Within GGA-PBEsol, LaPt4Si (Cmmm) is found to have a spectral reflectance at 589 nm of 61.20 %, an index of refraction n for 589 nm light of 2.530, an extinction coefficient at 589 nm of 3.691, an extinction coefficient at 193 nm of 1.622 and a frequency of the lowest Γ-point optical mode (negative values denote imaginary frequencies) of 50.79 cm^-1. Within MS-B86bl, Ir4Sb4TeS3 (#146) (lattice fixed to that of Ir4Bi4TeS3) is found to have an effective mass of electrons of 0.56 m_0. Within r²SCAN, InFeY (#12) is found to have a magnetization M of 0.39 μ_B/atom. AgRb5O2Te (#123) was studied in r²SCAN, where its mean atomic volume equals 34.2 Å^3/atom. Within r²SCAN, Ir3TaO8 (#148) is found to have an a-axis lattice constant of 6.956 Å, a cell length c of 8.565 Å, a mass per unit volume of 12.29 g/cm³ and an average nearest-neighbour interatomic distance of 2.009 Å. SnGe2SSe2 (#44) was studied in revPBE0, where its computed E_gap equals 0.76 eV. ordered Mg0.25Cd0.75S (#11) was studied in r²SCAN, where its ΔE_f equals -0.94 eV/atom. Within r2SCAN+rVV10, CTe2 (#136) (P = 2 GPa) is found to have an a-axis lattice constant of 5.503 Å, a cell length c of 5.917 Å, a mass per unit volume of 4.952 g/cm³, an average nearest-neighbour interatomic distance of 1.897 Å and a minimum nearest-neighbour distance for Te of 1.897 Å. ScCu2Al3 (P6/mmm) was studied in GGA-PBEsol, where its bulk modulus equals 110 GPa. W2TaSiGe (#26) was studied in GGA-PBEsol, where its mean atomic volume equals 15.2 Å^3/atom. Co2NbTaSi4 (#115) was studied in PET-OMat-S (machine-learned potential) (remark: without LO-TO splitting), where its top zone-centre optical mode equals 395 cm^-1. Within HSEsol, a sheet of VOCl (remark: doubtful: this k-mesh is coarse for a metal) is found to have an E_vac − E_VBM of 7.16 eV. Within MACE-MPA-0 (machine-learned potential), CuGe2As3 (#9) is found to have a ΔE_f of -0.03 eV/atom. Within MACE-MPA-0 (machine-learned potential), RhV7 (#139) is found to have a frequency of the lowest Γ-point optical mode (negative values denote imaginary frequencies) of 137.5 cm^-1. Within GGA-PBEsol, ZrSrSb2 (#166) (lattice fixed to that of SrTiSb2) is found to have an electronic density of states near the Fermi level (within about 0.2 eV) of 0.243 states/eV per atom and an average Fermi velocity of 6.442 10⁵ m/s. AuCdP (#194) was studied in GGA-PBEsol, where its frequency of the lowest Γ-point optical mode (negative values denote imaginary frequencies) equals -87.00 cm^-1.